Formula & Space group & System & Functional & Remark & Highest Γ-point phonon frequency [cm-1] \\
\hline
C15 ZrMo$_2$ & Fd$\bar{3}$m, no. 227 & -0.8% biaxial strain in the (001) plane & r2SCAN meta-GGA & without LO-TO splitting & 327 \\
CuAu-ordered AlGaN$_2$ & - & +1% biaxial strain in the (001) plane & DFT (PBEsol) & without LO-TO splitting & 673 \\